Calculated properties

1. InP (111)A (clean, 2x2 reconstruction), reaction P2(g) → P2* (adsorption of a growth species), periodic surface cell, 1.80 nm²: RPBE//r2SCAN+rVV10 (remark: not checked against measurements) adsorption energy (negative if bound) -0.40 eV
2. Cl_ad on the (111) face of Mo, lowest-energy site at a coverage of 1.9 Cl/nm²: rev-vdW-DF2 (remark: this method missed its lab check on pure metals) adsorption energy (Cl taken from gaseous HCl minus ½ H2, negative if exothermic) -2.15 eV
3. one H2 molecule on free-standing monolayer h-BN with a triangular 16-atom hole (ten B and six N) whose 12 rim atoms are replaced by O, relaxed defect asymmetric between its two sides, one designated the upper: r2SCAN+rVV10 (remark: r2SCAN+rVV10 missed its lab check on the few such cases measured) adsorption energy (in its physisorption well on the upper side, negative if bound) -0.047 eV
4. atomic sulfur on the (0001) surface of ferromagnetic cobalt, lowest-energy site at a coverage of 2.1 S/nm²: RPBE on rescaled rev-vdW-DF2 geometries (remark: the same calculation in rev-vdW-DF2 missed its lab check on pure metals) adsorption energy (S taken from gaseous H2S minus H2, negative if exothermic) -1.56 eV
5. atomic S on the Al-terminated NiAl(100) surface, 1.5 S atoms/nm², most stable site: BEEF-vdW on rescaled rev-vdW-DF2 geometries (remark: the same calculation in rev-vdW-DF2 missed its lab check on pure metals; the clean slab may be magnetic) adsorption energy (S taken from gaseous H2S minus H2, negative if exothermic) -2.18 eV
6. one N2 molecule on unsupported monolayer 1H-MoS2 with a double S vacancy spanning both faces at the shortest possible distance: r2SCAN+rVV10 (remark: r2SCAN+rVV10 missed its lab check on the few such cases measured; the molecule can also react with the sheet) adsorption energy (in its physisorption well, negative if bound) -0.145 eV
7. atomic F adsorbate on the Si-terminated IrSi (011) facet, b < a < c setting, F coverage 1.3 nm⁻², lowest-energy site: r2SCAN+rVV10 on rescaled rev-vdW-DF2 geometries (remark: the same calculation in rev-vdW-DF2 missed its lab check on pure metals) adsorption energy (F taken from gaseous HF minus ½ H2, negative if exothermic) -1.82 eV
8. atomic hydrogen on the (100) surface of ferromagnetic nickel, lowest-energy site at a coverage of 1.8 H/nm²: BEEF-vdW on rescaled rev-vdW-DF2 geometries (remark: the same calculation in rev-vdW-DF2 missed its lab check on pure metals) adsorption energy (H taken from gaseous ½ H2, negative if exothermic) -0.27 eV